[r²SCAN + spin-orbit coupling] C₆H₁₅N₃O₁₀P₂ (#4): spin-splitting energy ΔE (VB) = 0.00 meV, spin-splitting energy ΔE (CB) = 0.00 meV
[r²SCAN + spin-orbit coupling] Be₃ZnCsF₉ (#188): spin-splitting energy ΔE (VB) = 3 meV, spin-splitting energy ΔE (CB) = 0.00 meV
[r²SCAN + spin-orbit coupling] Ca₂TlNaO₄ (#74): spin-splitting energy ΔE (VB) = 0.00 meV, spin-splitting parameter α of the valence band = 0.00 eV Å, spin-splitting energy ΔE (CB) = 0.00 meV, spin-splitting parameter α of the conduction band = 0.00 eV Å
[r²SCAN + spin-orbit coupling] C₁₆H₁₂N₂ (#14): spin-splitting energy ΔE (VB) = 0.00 meV, spin-splitting parameter α of the valence band = 0.00 eV Å, spin-splitting energy ΔE (CB) = 0.00 meV, spin-splitting parameter α of the conduction band = 0.00 eV Å
[r²SCAN + spin-orbit coupling] BiOS (#139): spin-splitting energy ΔE (VB) = 0.00 meV, spin-splitting parameter α of the valence band = 0.00 eV Å, spin-splitting energy ΔE (CB) = 0.00 meV, spin-splitting parameter α of the conduction band = 0.00 eV Å
[r²SCAN + spin-orbit coupling] AgPS₂ (#148): spin-splitting energy ΔE (VB) = 0.00 meV, spin-splitting parameter α of the valence band = 0.00 eV Å, spin-splitting energy ΔE (CB) = 0.00 meV, spin-splitting parameter α of the conduction band = 0.00 eV Å
[r²SCAN + spin-orbit coupling] C₁₆H₁₅N₃O₂S (#2): spin-splitting energy ΔE (VB) = 0.00 meV, spin-splitting parameter α of the valence band = 0.00 eV Å, spin-splitting energy ΔE (CB) = 0.00 meV, spin-splitting parameter α of the conduction band = 0.00 eV Å
[r²SCAN + spin-orbit coupling] CuKCsSb (#63): spin-splitting energy ΔE (VB) = 0.00 meV, spin-splitting parameter α of the valence band = 0.00 eV Å, spin-splitting energy ΔE (CB) = 0.00 meV, spin-splitting parameter α of the conduction band = 0.00 eV Å
[r²SCAN + spin-orbit coupling] PbRbCsCl₄ (#107): spin-splitting energy ΔE (VB) = 0.00 meV, spin-splitting parameter α of the valence band = 0.23 eV Å, spin-splitting energy ΔE (CB) = 23 meV, spin-splitting parameter α of the conduction band = 0.70 eV Å
[r²SCAN + spin-orbit coupling] C₁₁H₁₅N₅S (#2): spin-splitting energy ΔE (VB) = 0.00 meV, spin-splitting parameter α of the valence band = 0.00 eV Å, spin-splitting energy ΔE (CB) = 0.00 meV, spin-splitting parameter α of the conduction band = 0.00 eV Å
[r²SCAN + spin-orbit coupling] C14H18F4I2N2S2 (P-1): spin-splitting energy ΔE (VB) = 0.00 meV, spin-splitting parameter α of the valence band = 0.00 eV Å, spin-splitting energy ΔE (CB) = 0.00 meV, spin-splitting parameter α of the conduction band = 0.00 eV Å
[r²SCAN + spin-orbit coupling] triarsenic acid (#2): spin-splitting energy ΔE (VB) = 0.00 meV, spin-splitting parameter α of the valence band = 0.00 eV Å, spin-splitting energy ΔE (CB) = 0.00 meV, spin-splitting parameter α of the conduction band = 0.00 eV Å